We ran r²SCAN on r²SCAN+rVV10 geometries on one N2 molecule in amorphous Si40O40N18C10H14 cell representing SiOCN with 11 at.% H (at one cell's bottleneck, in a ring of 10 Si, 2 C, 2 N and 6 O atoms, centred 2.19 Å from the nearest atom of the undisturbed glass, closest contact N to H 2.31 Å) (remark: not checked against measurements; the glass is a bond-switching model; for the intact gas, which may also react with the glass) and found that its energy barrier for permeation from the gas phase to the highest saddle point on the most favourable path through the glass is 1.08 eV and its E_TS − E_min for diffusion (TS: highest point of the easiest path through the glass, min: lowest-energy site) is 1.16 eV.
We ran ωB97M-V//r²SCAN+rVV10 on the reaction O-H* + CCTBA → O-Co2(CO)6(C6H10·H)* (CCTBA = dicobalt hexacarbonyl tert-butylacetylene) on a-SiO2 slab with 4.1 surface OH per nm² (in-plane cell area 1.45 nm²) (remark: r2SCAN+rVV10 missed its lab check on barriers; its electronic state is in doubt; one patch of a glass that a learned potential made; the adsorbed and transition states count from slightly different forms of the surface; the reference surface relaxed to a lower form; the slab has a lower form) and found that its transition-state energy relative to the adsorbed state is 1.25 eV.
When OH⁻ attack on a Ge(OH)3-SiH3 cluster representing SiGe with Ge–Si bond rupture in aqueous medium (3 extra explicit H2O, [etchant] = 1 M, associative pathway) is calculated with ωB97M-V/SMD//B3LYP-D4 (remark: this method missed its lab check), the complexation free energy at 25 °C (reactant complex minus separated reactants) is 7.7 kJ/mol, the first transition-state free energy referenced to the reactants at infinite separation (germanium–oxygen bond formation, 25 °C) is 25.5 kJ/mol, the Gibbs energy change from the separated reactants to the first intermediate (adduct) at 25 °C is 8.5 kJ/mol, the Gibbs energy of the Ge–Si cleavage transition state (TS2) at 25 °C measured from the reactants at infinite separation is 77.2 kJ/mol, the Gibbs free energy of the second intermediate (bond cleaved, new group on the central atom) relative to the separated reactants at 25 °C is 73.0 kJ/mol and the free energy of the third activated complex (H transfer) relative to the sum of the individual reactant free energies at 25 °C is 80.9 kJ/mol.
We ran HSE06 on r²SCAN+rVV10 geometries on a 3-monolayer-thick WSe2 film stacked AbA/BcB/AbA (stacking notation starts at the bottom, capitals mark anions) (remark: not checked against measurements) and found that its theoretical bandgap is 1.77 eV.